First-principles data

the reaction Mo(C6H6)2* + O* → Mo(cyclo[CCHCHCHCHCH])(C6H6)* + OH* on Mo(110) precovered with 9.1 O per nm², 1.75 nm² cell | r²SCAN+rVV10//rev-vdW-DF2 (remark: the same calculation in rev-vdW-DF2 missed its lab check on clean surfaces' barriers; the barrier may be far too high, as the path may not begin at the reactant's lowest pose) | activation barrier from the separately adsorbed reactants 1.76 eV
step IrF6* + B* → IrF5* + BF* on Ir(211) with a preadsorbed B coverage of 3.7 nm⁻², 1.09 nm² cell | optB88-vdW//rev-vdW-DF2 (remark: the same calculation in rev-vdW-DF2 missed its lab check on clean surfaces' barriers; the barrier may be too high, as the path starts above the reactants' lowest state) | activation barrier from the separately adsorbed reactants 0.54 eV